At the DFT-LDA level, D022 TaAl$_3$ [I4/mmm] shows an average DOS within approximately ±0.4 eV of the Fermi level of 0.190 states/eV per atom.
According to MS-PBEl, a neutral tellurium-site vacancy (site 1 of 5) in Pt5 S2 Se3 Te5 [P3m1] (60-atom supercell, elemental reference states) (remark: doubtful: it includes the strain energy of another functional's geometry) has a formation energy of 1.8 eV.
According to GGA-PBEsol, a (11$\bar{2}$0) slab of Mo2 Ru5 [R$\bar{3}$m] (6.7 Å thick film) has a calculated VBM–CBM gap of 0.0 eV.
At the HSE06 hybrid DFT level, Al5 Ga1 Sb6 [Pmm2] shows a calculated largest gap near E$_F$ of 1.564 eV and a calculated E$_{gap}$ (HOMO-LUMO) of 1.564 eV.
According to GGA-PBEsol, ordered Mg$_{2.5}$Zn$_{0.5}$Ga [P6$_3$/mmc] has an average DOS within approximately ±0.4 eV of the Fermi level of 0.283 states/eV per atom.
At the HSE06 hybrid DFT level, selenium on the phosphorus site in O1 P3 S4 Sc8 [R$\bar{3}$m] (1 out of 6) shows an average DOS within approximately ±0.4 eV of the Fermi level of 0.337 states/eV per atom.
According to HSE12s, a sheet of Ta2AgF12 [P-1] (2 layers) has an average DOS within approximately ±0.2 eV of the Fermi level of 0.375 states/eV per atom.
At the HISS level, a (10$\bar{1}$0) slab of Fe1 Sb1 Zr1 [P6$_3$mc] (11.2 Å thick film) shows a vacuum work function of 4.2 eV.
At the rev-vdW-DF2 level, TiV2Si6 [C222] shows an average DOS within approximately ±0.4 eV of the Fermi level of 0.375 states/eV per atom.
At the HSE06 hybrid DFT level, Cu1 O14 S2 Sc1 Te2 Y1 [P1] shows a calculated VBM–CBM gap of 4.0 eV.
At the TASK level, a (100) slab of O1 S1 U1 [P4/nmm] (9.4 Å thick film) shows a maximum atom-resolved spin moment of 2.249 μB.
At the GGA-PBEsol level, Hf6TiC4N3 [R3m] shows an average DOS within approximately ±0.4 eV of the Fermi level of 0.223 states/eV per atom.
According to HSE06 hybrid DFT, nickel on the zinc site in Pt7 Sr3 Zn2 [C2/m] (1 out of 6) has a substitutional energy of 1.3 eV.
According to HSE06 hybrid DFT, boron on the carbon site in C1 Se1 Ti1 Zr1 [P6$_3$mc] (1 out of 8) has a substitutional energy of 0.5 eV.
At the r2SCAN meta-GGA level, neutral tantalum on the aluminum site in Al1 Ir1 Ta1 [P$\bar{6}$2m] (27-atom supercell, elemental reference states) shows a formation energy of 1.6 eV.
According to r2SCAN meta-GGA, hafnium on the scandium site (11-fold site) in P2 Ru1 Sc6 [P31m] (1 out of 18) has an average DOS within approximately ±0.4 eV of the Fermi level of 0.858 states/eV per atom.
According to vdW-DF3-opt2, NaBTiO4 [I-4] has a calculated largest gap near E$_F$ of 4.099 eV and a calculated E$_{gap}$ (HOMO-LUMO) of 4.099 eV.
At the OFR2 level, a (110) slab of Ag1 Au3 Sn1 [C2/c] (9.1 Å thick film) shows a vacuum work function of 4.6 eV.
At the GGA-PBEsol level, Cr5 Fe3 Mn3 Si5 [R3m] (remark: doubtful) shows an excess enthalpy over a mechanical mixture of Pm$\bar{3}$m Mn$_3$Fe$_8$Si$_5$ and Pm$\bar{3}$m Mn$_3$Cr$_8$Si$_5$ of -17.21 meV atom⁻¹, a Poisson's ratio from the Hill-averaged bulk and shear moduli of 0.339, a longitudinal wave velocity of the polycrystalline aggregate of 6.586 km s⁻¹, an aggregate shear-wave velocity V$_S$ of 3.248 km s⁻¹ and a Debye temperature (elastic) of 487.5 K.
At the DFT-LDA level, cadmium on the lithium site in Ba2 Cu1 Li1 P2 [P$\bar{6}$m2] (1 out of 4) (remark: doubtful) shows a net magnetic moment of the simulation cell (spin only) of 0.107 μB and a maximum atom-resolved spin moment of 0.005 μB.
At the GGA-PBEsol level, a (110) slab of Br4 F2 Nb1 Rb2 [C2/m] (5.9 Å thick film) shows a surface energy of 0.1 J/m^2.
At the r2SCAN+rVV10 level, cadmium on the gallium site (site 2 of 2) in ordered In$_{0.4}$Ga$_{0.6}$N [Imm2] (1 out of 9) (remark: doubtful: the moment doesn't fit the electron count, so bands are partly filled on this k-mesh) shows a net magnetic moment of the simulation cell (spin only) of 0.750 μB and a maximum atom-resolved spin moment of 0.132 μB.
According to r2SCAN meta-GGA, Al6 Cu3 Rh1 [P3m1] has an average DOS within approximately ±0.4 eV of the Fermi level of 0.177 states/eV per atom.
At the GGA-PBEsol level, a neutral platinum-site vacancy (site 1 of 3) in Ga3 Pd1 Pt4 Sr2 [P$\bar{4}$m2] (30-atom supercell, elemental reference states) shows a formation energy of 1.9 eV.